DFT results

Within r2SCAN+rVV10, the band of the O-H stretch of OH bonded to Hf (the highest in wavenumber of 3 such; one mode per cell) at the reacting site before the step Hf-O-H* + ZrCl4 → Hf-O-ZrCl3* + HCl (earlier: HfCl4 binds at O-H and loses Cl as HCl, then H2O replaces the grafted group's Cl with OH, releasing HCl (three times)) on hydroxylated α-cristobalite SiO₂(101) (single silanols, 4.9 OH/nm²) (in-plane cell area of 1.6 nm²) (remark: not checked against measurements) is found to have an infrared intensity (per cell, field normal to the surface) of 100 km/mol.
AbA/CaC/AcA/CaC-stacked 4-layer WSe₂ (stacking notation starts at the bottom, capitals mark anions) was studied in rev-vdW-DF2 with spin-orbit coupling (remark: not checked against measurements), where its share of the conduction band minimum on layer 1 from the bottom equals 16 %, its share of the conduction band minimum on layer 2 from the bottom equals 46 %, its share of the conduction band minimum on layer 3 from the bottom equals 23 % and its share of the conduction band minimum on layer 4 from the bottom equals 15 %.
Within HSE06 ΔSCF on r2SCAN geometries, Hf substituting for In neighboring Li substituting for Zn in IGZO (space group #10) (Ga and Zn ordered in rows, charge 0, on the In site with 6 O at 2.17 to 2.23 Å, atom: Li with 5 O at 1.97 to 2.28 Å, part of the defect) (remark: such values missed their lab check, which had only other elements) is found to have a core-level Li 1s binding-energy shift (relative to Li on Zn's site at charge -1) of 0.42 eV.
the GaH₃-loss channel giving GaH₃⁻ in gas-phase DEA to (GaH₃)2 was studied in CCSD(T)//ωB97X-D3(BJ) (remark: not checked against measurements), where its thermochemical threshold energy at 0 K equals 0.74 eV.
Within PBE0-D3(BJ), the gas-phase reaction ZrCp(NMe2)3 + H2O → Zr(NMe2)3(OH) + CpH is found to have a magnitude of the transition state's imaginary frequency of 824 cm-1, a O-H distance in the transition state (breaking bond) of 1.375 Å, a Zr-C distance in the transition state (breaking bond) of 3.677 Å, a C-H distance in the transition state (forming bond) of 1.281 Å and a Zr-O distance in the transition state (forming bond) of 2.135 Å.
Within LAK on r2SCAN geometries, a Zn atom (bonded to 4 O; 3.46 Å from the defect) at an O vacancy (charge 0; the missing O was bonded to 2 In, 1 Ga and 1 Zn; nearest metals In at 1.7 Å, Zn at 1.9 Å, In at 2.5 Å, Ga at 2.6 Å and Zn at 3.5 Å) in a-In–Ga–Zn–O with cation ratio In:Ga:Zn = 4:2:3 (remark: such values missed their lab check; a learned potential made the glass; it may ionize in a larger cell) is found to have a quadrupole coupling C_Q of ⁶⁷Zn of 33.9 MHz.
Within transition-state theory on rev-vdW-DF2//r2SCAN+rVV10, bis(2,4-dimethylpentadienyl)ruthenium adsorbed on Cu₂O(100) with 5.6 bridging OH per 100 Å² (model for the native oxide on copper) (A = 1.43 nm² per cell) (remark: not checked against measurements) is found to have a Arrhenius activation energy of molecular desorption (250 °C) of 0.64 eV, a log10 of the rate constant of molecular desorption in s⁻¹ (150 °C) of 10.2, a log10 of the rate constant of molecular desorption in s⁻¹ (250 °C) of 11.7 and a log10 of the rate constant of molecular desorption in s⁻¹ (350 °C) of 12.7.
Within one-shot HSE06 on r2SCAN+rVV10 orbitals and geometries, an unsupported (0001) slab of corundum-type α-Ga₂O₃ (space group R-3c) containing 6 cation layers (indexed in a 5.0 × 5.0 × 13.4 Å basis, double-sided H₂O adsorption, 2 per side per 22 Å² cell) (remark: not checked against measurements) is found to have an energy relative to the bulk β (C2/m) phase and free H2O at 0 K of -13.3 meV per cation and an energy of the crystal that it was cut from relative to the bulk β (C2/m) phase of 72.4 meV per cation.
Within HSE06 on r2SCAN geometries, a Ga atom (with a share of the trapped electrons; neighbours O at 1.84, 1.90 and 1.94 Å; nearest metal Ga at 2.55 Å; 4.61 Å from the defect) at an O vacancy holding one H (charge -1; as H on metal; the missing O was bonded to 3 Ga; nearest metals Ga at 2.1 Å, Ga at 2.2 Å, Ga at 2.3 Å, Ga at 3.1 Å and Ga at 3.7 Å) in amorphous ternary oxide containing indium and gallium in a mole ratio of 1 to 5 (remark: such values missed their lab check; a learned potential made the glass; metals trap two of the electrons, and in HSE06 such forms are almost never as stable as charge +1; includes a lasting rearrangement of the glass; the sign means little, as η is near 1) is found to have a quadrupole coupling C_Q of ⁷¹Ga of -17.9 MHz and a field-gradient asymmetry η of 0.99.
Within rev-vdW-DF2, the decomposition of surface-bound Mo(PF₃)₅ to surface-bound Mo(PF₃)₄ and PF₃ on silicon-terminated Mo₃Si(110) (remark: this method puts whole depositions too far uphill; a ligand is bound by another atom than usual) is found to have a reaction energy (each species adsorbed separately) of -1.78 eV.
The reaction MoO2Cl2 → MoO2Cl* + Cl* at a full inhibitor layer of methanesulfonic acid (bound by MeSO3H → CH3SO3* + ½ H2; 5.9 per nm²) on bare Mo(110) (1.54 nm² cell) was studied in rev-vdW-DF2//r2SCAN+rVV10 (remark: not checked against measurements; includes a rearrangement of the surface; the inhibitors move aside, over an unknown barrier), where its reaction energy (from the separated reactants to the adsorbed products) equals 0.27 eV.
The reaction GeH4 → GeH3* + H* on Si₀.₅Ge₀.₅(100)-(2×1):Cl (1 Cl per dimer atom) (A = 1.22 nm² per cell) was studied in ωB97M-V//r2SCAN+rVV10 (remark: r2SCAN+rVV10 missed its lab check on barriers; one random arrangement of the alloy), where its activation barrier (from the adsorbed state) equals 2.03 eV and its transition-state energy (relative to the separated reactants) equals 1.87 eV.
gaseous AlI3⁻ (doublet, anion of: aluminium triiodide) was studied in ωB97X-D3(BJ), where its harmonic wavenumber (mode 1 of 6 in ascending order) equals 54 cm-1, its harmonic wavenumber (mode 2 of 6 in ascending order) equals 55 cm-1, its harmonic wavenumber (mode 3 of 6 in ascending order) equals 89 cm-1, its harmonic wavenumber (mode 4 of 6 in ascending order) equals 257 cm-1, its harmonic wavenumber (mode 5 of 6 in ascending order) equals 333 cm-1 and its harmonic wavenumber (mode 6 of 6 in ascending order) equals 333 cm-1.
titanium tin carbide MAX phase (relaxed using the r2SCAN functional) was studied in HSE06 + Boltzmann transport with a constant mean free path (remark: the same calculation in r2SCAN missed its lab check; so anisotropic that a polycrystal's value can lie far from the mean), where its apparent carrier density from the size of the mean Hall coefficient at 295 K equals 4.36 ×10²² cm⁻³ and its Hall mobility at 295 K per nm of mean free path equals 1.09 cm²/(V s).
Interstitial O in rutile tin dioxide (space group #136) (charge 0, C2 symmetry, local vibrational mode: the only one, mainly a stretch of O-O) was studied in RPBE at r2SCAN's lattice (remark: its lab check passed, but had no case like this), where its harmonic wavenumber equals 861 cm-1.
V_O–N complex near the a-Al₂O₃/a-InGaZnO₄ interface (depth in a-Al₂O₃ = 5.1 Å, relative to interface 2) was studied in HSE06 (remark: one site in one model; a metastable level; includes a wider rearrangement of the stack; an unsure charge correction; this method missed its lab check), where its transition level above valence band of amorphous InGaZnO4 (+4/+3) equals 1.80 eV.
the gas-phase dissociative ionization e⁻ + IrCp(py) → IrCp⁺ + pyridine + 2 e⁻ (py: pyridine) was studied in r2SCAN-D4//ωB97X-D3(BJ) (remark: not checked against measurements), where its thermochemical threshold energy at 0 K equals 10.13 eV.
Within rev-vdW-DF2, SiClI/C54-TiSi₂(131) (Si/Ti-terminated, axis convention a < b < c) (remark: this method missed its lab check) is found to have a formation energy (against HCl(g), SiH4(g), HI(g) and H2(g)) of -3.87 eV.
the gas-phase ion-pair formation e⁻ + TaO(OMe)2 → Ta(OMe)2⁺ + O⁻ + e⁻ was studied in B2GP-PLYP-D3(BJ)//ωB97X-D3(BJ) (remark: not checked against measurements; a ground state's spin is unsure), where its thermochemical threshold energy at 0 K equals 12.97 eV.
the gas-phase dissociation SiF4(PMe3) → SiF4 + PMe3 was studied in PBE0-D3(BJ)//ωB97X-D3(BJ) (remark: not checked against measurements), where its bond dissociation energy at 0 K equals 0.31 eV.
An interstitial C atom in diamond cubic silicon (space group #227) (most stable configuration of each charge state) was studied in DD-r2SCAN, where its lowest principal value of the elastic dipole (positive if it expands the crystal) (charge 0) equals -5.0 eV, its middle principal value of the elastic dipole (positive if it expands the crystal) (charge 0) equals 4.2 eV and its highest principal value of the elastic dipole (positive if it expands the crystal) (charge 0) equals 15.4 eV.
Within HSE06, w-Al₀.₇₅Sc₀.₂₅N with Ca at 6.25% of the metal sites and charge-balancing vacancies at 2.08% of the N sites (zero stress, one Al₃₃Sc₁₂Ca₃N₄₇ special quasirandom structure (SQS), single-domain) (remark: the same calculation in r2SCAN+rVV10 missed its lab check) is found to have a piezoelectric constant d33 of 22.5 pm/V, a piezoelectric constant d31 of -7.4 pm/V, a piezoelectric constant d15 of -3.3 pm/V and a piezoelectric constant d33,f of a clamped film (along c) of 14.17 pm/V.
Within rev-vdW-DF2, AlH(CH₃)Cl adsorbed on the Al-terminated Al₃Ta(110) surface is found to have a Al-Cl bond length within the adsorbate of 2.36 Å and a Al-H bond length within the adsorbate of 1.81 Å.
Substitutional Al on the Zr sublattice paired with a single Zr vacancy in zirconium trialuminide (space group #221) was studied in RPBE (remark: the same calculation in r2SCAN missed its lab check on diffusion in compounds), where its migration barrier equals 3.13 eV, its activation energy of diffusion, formation plus migration (stoichiometric crystal at 300 °C) equals 5.24 eV and its migration barrier counted from the lowest metastable state on its path equals 1.89 eV.
Within CCSD(T)//PBE0-D3(BJ), the gas-phase reaction In(OMe)3 + NH3 → In(NH2)(OMe)2 + MeOH (remark: not checked against measurements) is found to have a reaction enthalpy at 298 K of 8.8 kJ/mol.
The reaction Si-O + H2O → Si-OH + H-O of one molecule with one Si-O bond in a-HfSiO₄ (reaction at Si in 4-fold O coordination, cleaving a representative 1.61 Å bond to O that is linked to 1 Si and 2 Hf at 96° and 159° to the cleaved bond) was studied in r2SCAN+rVV10 (remark: a learned potential made the glass; other bonds change too; rough, as the saddle's unstable mode wasn't resolved; the attacked bond doesn't fully break), where its zero-point correction to the transition-state energy (relative to the free gas and the empty glass) equals 0.11 eV.
the aqueous reaction CH3C(O)OOH + Si(GeH3)(OSiH3)3 → CH3COOH + Si(OGeH3)(OSiH3)3 (undissociated molecules at 1 mol/L in pure water, no explicit solvent) was studied in PBE0-D3(BJ)/SMD//B3LYP-D4 (remark: checked against only a few measurements), where its Gibbs energy of reaction at 25 °C equals -454.6 kJ/mol.
An interstitial B atom in rhombohedral yttrium oxyfluoride was studied in r2SCAN with HSE06 band edges (remark: a lower state may be missing), where its zero phonon line (hole capture at charge +1) equals 4.12 eV, its relaxation energy (hole capture at charge +1) equals 2.07 eV, its mean phonon energy (hole capture at charge +1) equals 64 meV, its classical barrier to nonradiative capture (hole capture at charge +1) equals 0.51 eV and its emission width at 300 K (hole capture at charge +1) equals 0.93 eV.
One He atom in a-HfAl₂O₅ (one cell's bottleneck, 4 Al/4 O ring, center 1.26 Å from nearest undisplaced glass atom, min. contact He–Al 1.84 Å) was studied in transition-state theory on r2SCAN+rVV10 (remark: not checked against measurements; a learned potential made the glass; bonds of the glass change; uncertain by an order of magnitude or more; a real film may be far more permeable), where its log10 of the permeability in mol/(m s Pa) (that cell's, dilute gas, 25 °C) equals -50.1, its log10 of the permeability in mol/(m s Pa) (that cell's, dilute gas, 200 °C) equals -36.6 and its log10 of the permeability in mol/(m s Pa) (that cell's, dilute gas, 400 °C) equals -29.7.
Within TASK on r2SCAN geometries, rhombohedral (R3m) InGaZnO₄ in which 4% of the Ga is replaced by Sn ([Sn] = 4.9×10²⁰ cm⁻³) (layered Ga/Zn ordering, periodically repeated neutral impurities, r2SCAN lattice of the pure host crystal, spin-orbit coupling not included) (remark: not checked against measurements) is found to have a Fermi level above the conduction band edge (undoped host with as many electrons in rigid bands) of 0.714 eV and a density of states at the Fermi level (undoped host with as many electrons in rigid bands) of 1.2e+21 per eV per cm³.
Within ωB97M-V/SMD//B3LYP-D4, the Si-N hydrolysis step in acidic wet etching of SiCN (modeled by the Si(CH₃)(OH)₂-NHSiH₃ cluster) with aqueous H₃O⁺ (extra explicit waters: 3, etchant: 1 M, mechanism: associative) (remark: this method missed its lab check; ωB97M-V's Si-N barriers are far below those from measured etch rates) is found to have a Gibbs energy barrier at 25 °C (largest rise from the reactants or any minimum reached first) of 40.7 kJ/mol, a log10 of the Eyring rate per bond in s⁻¹ (25 °C, 1 mol/L of etchant) of 5.7 and a log10 of the second-order Eyring rate constant per bond in L mol⁻¹ s⁻¹ (25 °C, dilute limit) of 5.7.
Within r2SCAN-D4//ωB97X-D3(BJ), I atom elimination from SiFClI₂ upon gas-phase electron capture to leave the SiFClI⁻ anion (remark: not checked against measurements) is found to have a thermochemical threshold energy at 0 K of 0.20 eV.